formula & system & functional & remark & energy of mixing from WMoS4 and WMoTe4 as such sheets [meV/atom] \\
\hline
WMoTe$_{3}$S & 2D sheet & HSE & doubtful: it includes the strain energy of another functional's geometry & 25.78 \\